Computed values

Si-N cleavage by F⁻(aq) + NH$_{4}$⁺(aq) in Si(NHSiH$_{3}$)(NH$_{2}$)$_{2}$-NH$_{2}$ (SiN cluster model), associative mechanism, not the lowest pathway located, 3 additional explicit waters, preformed etchant complex at 1 mol/L by LC-ωPBE-D3(BJ)/SMD//B3LYP-D4 (remark: this method missed its lab check; ωB97M-V's Si-N barriers are far below those from measured etch rates) => overall free-energy barrier ΔG‡ (25 °C, largest climb from the reactants or any earlier minimum) 42.9 kJ mol⁻¹
water attack on cluster-modeled CdS (Cd(OH)(H$_{2}$O)$_{2}$-SH) with Cd-S bond rupture in aqueous solution, hydrolysis in pure water, 3 additional explicit water molecules by ωB97M-V/C-PCM//B3LYP-D4 (remark: this method missed its lab check; the metal has fewer neighbors than in many solids, so may react far more easily than its film; the metal may hold too few waters; ωB97M-V's barriers on metals are below measured ones) => overall free-energy barrier ΔG‡ (25 °C, largest climb from the reactants or any earlier minimum) 66.6 kJ mol⁻¹, log10 of the pseudo-first-order Eyring rate constant per bond in s⁻¹ at 25 °C in pure water 1.1
the aqueous cleavage of the Zr-O bond of Zr(OH)F2-OZr(OH)3 (a cluster model of ZrO2) by acid hydrolysis with H3O⁺, 3 further explicit waters, etchant at 1 mol/L, hydrolysis by PBE0-D3(BJ)/SMD//B3LYP-D4 (remark: this method missed its lab check; the metal has fewer neighbors than in many solids, so may react far more easily than its film; the metal may hold too few waters; ωB97M-V's barriers on metals are below measured ones; forms with a further bridge, which can be much lower, were left out) => overall free-energy barrier ΔG‡ (25 °C, largest climb from the reactants or any earlier minimum) 50.3 kJ mol⁻¹, log10 of the per-bond transition state theory rate in s⁻¹ at 25 °C in 1 M etchant 4.0
aqueous-phase Si-C oxidation of Si(OH)F$_{2}$-CH$_{2}$SiH$_{3}$ (cluster model of either SiC or SiCO) by H$_{2}$O$_{2}$ with F⁻ ion, +3 explicit H2O, [preassociated etchant] = 1 M, stepwise oxidation by r²SCAN-D4/SMD//B3LYP-D4 (remark: this method missed its lab check) => overall free-energy barrier ΔG‡ (25 °C, largest climb from the reactants or any earlier minimum) 82.0 kJ mol⁻¹, log10(k$_{Eyring}$/s⁻¹) per bond at 25 °C with 1 mol/L pre-associated etchant -1.6
aqueous-phase scission of the titanium–oxygen bond in Ti(OH)F$_{2}$-OTi(OH)$_{3}$ (a molecular model for TiO$_{2}$) by the F⁻ ion, microsolvated by 3 additional H2O, etchant at 1 M, associative route (new group binds the metal first), not the lowest identified by ωB97M-V/SMD//B3LYP-D4 (remark: this method missed its lab check; rough, as a constrained structure stands in for a saddle; the metal has fewer neighbors than in many solids, so may react far more easily than its film; the metal may hold too few waters; ωB97M-V's barriers on metals are below measured ones; forms with a further bridge, which can be much lower, were left out) => overall free-energy barrier ΔG‡ (25 °C, largest climb from the reactants or any earlier minimum) 44.2 kJ mol⁻¹
wet-etch step in which HF$_{2}$⁻(aq) cleaves the Zn-O bond of Zn(OH)(H$_{2}$O)$_{2}$-OSn(OH)$_{3}$ (a cluster standing in for IGZO, ITO or another oxide of In, Ga, Zn or Sn), microsolvated by 3 additional H2O, etchant at 1 M, associative route (new group binds the metal first), not the lowest identified by ωB97M-V/SMD//B3LYP-D4 (remark: this method missed its lab check; the metal has fewer neighbors than in many solids, so may react far more easily than its film; the metal may hold too few waters; ωB97M-V's barriers on metals are below measured ones; forms with a further bridge, which can be much lower, were left out) => overall free-energy barrier ΔG‡ (25 °C, largest climb from the reactants or any earlier minimum) 42.4 kJ mol⁻¹
aqueous cleavage of the Si-N bond of Si(OSi(OH)3)(OH)2-NHSiH3 (a cluster model of nitride with silica on it) by OH⁻ with N(CH3)4⁺, associative mechanism, 3 additional explicit waters, preformed etchant complex at 1 mol/L by PBE0-D3(BJ)/SMD//B3LYP-D4 (remark: this method missed its lab check; ωB97M-V's Si-N barriers are far below those from measured etch rates) => overall free-energy barrier ΔG‡ (25 °C, largest climb from the reactants or any earlier minimum) 51.2 kJ mol⁻¹, log10(k$_{Eyring}$/s⁻¹) per bond at 25 °C with 1 mol/L pre-associated etchant 3.8
the aqueous cleavage of the Sn-O bond of Sn(OH)F2-OSn(OH)3 (a cluster model of SnO2) by water, 3 further explicit waters, in pure water, hydrolysis by r²SCAN-D4/SMD//B3LYP-D4 (remark: this method missed its lab check; the metal has fewer neighbors than in many solids, so may react far more easily than its film; the metal may hold too few waters; ωB97M-V's barriers on metals are below measured ones; forms with a further bridge, which can be much lower, were left out) => overall free-energy barrier ΔG‡ (25 °C, largest climb from the reactants or any earlier minimum) 53.2 kJ mol⁻¹, log10 of the pseudo-first-order Eyring rate constant per bond in s⁻¹ at 25 °C in pure water 3.5
the aqueous oxidation of the Si-Ge bond of SiH2(GeH3)-GeH3 (a cluster model of SiGe) by H2O2, no further explicit waters, etchant at 1 mol/L, one-step oxidation by ωB97M-V/SMD//B3LYP-D4 (remark: this method missed its lab check; ωB97M-V's barriers for Ge and SiGe are far above those from measured etch rates) => overall free-energy barrier ΔG‡ (25 °C, largest climb from the reactants or any earlier minimum) 163.6 kJ mol⁻¹, log10 of the per-bond transition state theory rate in s⁻¹ at 25 °C in 1 M etchant -15.9, dilute-limit log k at 25 °C (k = second-order Eyring rate constant per bond in M⁻¹ s⁻¹) -15.9
OH⁻-induced splitting of In(OH)$_{2}$(H$_{2}$O)-AsH$_{2}$ (InAs model cluster) at its In–As bond under aqueous conditions, etchant 1 mol dm⁻³, 1 additional explicit solvent water, hydrolytic cleavage by ωB97M-V/C-PCM//B3LYP-D4 (remark: this method missed its lab check; the metal has fewer neighbors than in many solids, so may react far more easily than its film; the metal may hold too few waters; with so few waters the barrier may be far off; ωB97M-V's barriers on metals are below measured ones) => overall free-energy barrier ΔG‡ (25 °C, largest climb from the reactants or any earlier minimum) 107.9 kJ mol⁻¹, log10 of the per-bond transition state theory rate in s⁻¹ at 25 °C in 1 M etchant -6.1
aqueous hydrolysis of the germanium model compound Ge(OH)F$_{2}$-GeH$_{3}$ at the Ge-Ge bond, pure water, 3 explicit water molecules added, direct adduct-free alternative to the lowest pathway identified by ωB97M-V/C-PCM//B3LYP-D4 (remark: this method missed its lab check; ωB97M-V's barriers for Ge and SiGe are far above those from measured etch rates) => overall free-energy barrier ΔG‡ (25 °C, largest climb from the reactants or any earlier minimum) 180.2 kJ mol⁻¹
wet-etch step in which H$_{3}$PO$_{4}$ in water breaks the Al-Sb bond of the AlSb cluster model Al(OH)$_{2}$(H$_{2}$O)-SbH$_{2}$, microsolvated by 3 additional H2O, etchant at 1 M, associative route (new group binds the metal first), not the lowest identified by ωB97M-V/SMD//B3LYP-D4 (remark: this method missed its lab check; the metal has fewer neighbors than in many solids, so may react far more easily than its film; the metal may hold too few waters; ωB97M-V's barriers on metals are below measured ones) => overall free-energy barrier ΔG‡ (25 °C, largest climb from the reactants or any earlier minimum) 36.1 kJ mol⁻¹
the aqueous cleavage of the Ge-O bond of Ge(OH)F2-OSiH3 (a cluster model of SiGe's oxide) by HCl, 3 further explicit waters, etchant at 1 mol/L, its parts already together, an alternative to the lowest path found, associative path by ωB97M-V/SMD//B3LYP-D4 (remark: this method missed its lab check) => overall free-energy barrier ΔG‡ (25 °C, largest climb from the reactants or any earlier minimum) 50.2 kJ mol⁻¹
acid hydrolysis of the Si–O bond in the SiO$_{2}$ cluster model Si(OSiH$_{3}$)(OH)$_{2}$-OSiH$_{3}$ by aqueous H$_{3}$O⁺, 4 additional explicit water molecules, 1 M etchant, associative mechanism by ωB97M-V/SMD//B3LYP-D4 (remark: this method missed its lab check; probably too high, as the hydronium must stay beside the bond) => overall free-energy barrier ΔG‡ (25 °C, largest climb from the reactants or any earlier minimum) 81.1 kJ mol⁻¹, log10 of the per-bond transition state theory rate in s⁻¹ at 25 °C in 1 M etchant -1.4, dilute-limit log k at 25 °C (k = second-order Eyring rate constant per bond in M⁻¹ s⁻¹) -1.4